Calculated properties

| crystal | symmetry | theory | result |
|---|---|---|---|
| InPt2Y | P6_3/mmc | PBE | atomic volume 20.6 A^3/atom |
| Tl2PbTe2 | P-3m1 | r2SCAN+rVV10 | net spin moment 0.00 Bohr magnetons per atom |